Simulation summary

Within r²SCAN, the (102)[010] symmetric tilt grain boundary in rutile TiO2 (remark: from thin grains and few k-points, so it can be tenths of an eV off; may depend on the cell's size) is found to have a highest occupied level relative to the bulk valence band maximum of -0.08 eV and an energy of the lowest empty state relative to the bulk conduction-band edge of 0.09 eV.
Within GGA-PBEsol, the Σ3(55-7)/(-1-13)[1-10] asymmetric tilt GB in diamond cubic Si (remark: from thin grains and few k-points, so it can be tenths of an eV off; a lower structure may exist; the boundary was relaxed in a higher electronic state) is found to have a highest occupied level relative to the bulk valence band maximum of -0.15 eV and an energy of the lowest empty state relative to the bulk conduction-band edge of -0.27 eV.
Within r²SCAN, monoclinic HfO2 with a (212) twin boundary (remark: from thin grains and few k-points, so it can be tenths of an eV off; the two grains' band edges are offset, which narrows the gap) is found to have a highest occupied level relative to the bulk valence band maximum of -0.05 eV and an energy of the lowest empty state relative to the bulk conduction-band edge of 0.09 eV.
Within GGA-PBEsol, the (311) twin boundary in β-Ga2O3 (remark: from thin grains and few k-points, so it can be tenths of an eV off; a lower structure may exist) is found to have a highest occupied level relative to the bulk valence band maximum of 0.08 eV and an energy of the lowest empty state relative to the bulk conduction-band edge of -0.18 eV.
Within r²SCAN, the Σ99 (771)[1-10] symmetric tilt grain boundary in diamond-cubic C (remark: from thin grains and few k-points, so it can be tenths of an eV off; a lower structure may exist) is found to have a highest occupied level relative to the bulk valence band maximum of 0.00 eV and an energy of the lowest empty state relative to the bulk conduction-band edge of -0.76 eV.
the Σ59 (553)[1-10] symmetric tilt grain boundary in rock-salt MgO was studied in r²SCAN (remark: from thin grains and few k-points, so it can be tenths of an eV off; the two grains' band edges are offset, which narrows the gap), where its highest occupied level relative to the bulk valence band maximum equals 0.70 eV and its energy of the lowest empty state relative to the bulk conduction-band edge equals -1.15 eV.